At the rev-vdW-DF2 level, CH3CHI adsorbed on Ru(0001) precovered with 9.8 CO per nm² (1.02 nm² cell) (remark: this method missed its lab check on clean surfaces; an adsorbed state may be short-lived) shows a ΔE_form with CH4, HI and H2 gases as the energy reference of 1.13 eV and a change in E_ads with respect to the pristine surface (positive = less strongly bound) of -0.75 eV.

According to r²SCAN+rVV10//rev-vdW-DF2, CHC(O)CC(O)O adsorbed on Ir(100) (remark: the same calculation in rev-vdW-DF2 missed its lab check) has a ΔE_form with CH4, H2O and H2 gases as the energy reference of 5.31 eV.

At the rev-vdW-DF2 level, CHCH(CH)O* on Rh(100) (remark: this method missed its lab check) shows a ΔE_form with CH4, H2O and H2 gases as the energy reference of 3.61 eV.